First-principles data

Ta-Nb-Co compound TaNb3Co8 (No. 156), ferromagnetic (11-20) sheets with alternating magnetization / vdW-DF (remark: doubtful) / net moment: 0.0 μB per atom
hafnium titanium oxide HfTiO4 (No. 8), (010)-plane biaxial strain: +3% / DFT (PBE) / energy relative to the unstrained cell: 20.05 meV/atom / mean in-plane stress, positive in tension: 7.464 GPa
vacancy-ordered double perovskite Cs2ZrI6, (001)-plane biaxial strain: +1.6% / PBE0@PBE / calculated smallest direct gap: 3.670 eV
gallium scandium nitride GaSc4N5 (No. 87) / DFT (PBEsol) / elastic constant C13: 121.6 GPa / elastic constant C33: 388.8 GPa / elastic constant C44: 160.3 GPa / Poisson's ratio (Hill average): 0.227 / longitudinal speed of sound in a polycrystal: 9.065 km/s / transverse speed of sound in a polycrystal: 5.389 km/s
tin oxide SnO2, 2D form / DFT (PBEsol) / calculated smallest direct gap: 3.430 eV
indium gallium aluminum oxide InGa2AlO6 (No. 8), (001)-plane biaxial strain: +1.6% / DFT (PBE) (remark: doubtful) / hole mass (harmonic mean over directions): 0.860 m_e
Ru-Pt-Ni compound RuPt2Ni (No. 123), -1.2% axial strain in the [110] direction / DFT (PBE) (remark: doubtful) / mean Fermi velocity: 2.636 10⁵ m/s
WMo3S3Se5 (No. 156), (0001)-plane biaxial strain: -3.6% / DFT-LDA / calculated band gap: 0.3 eV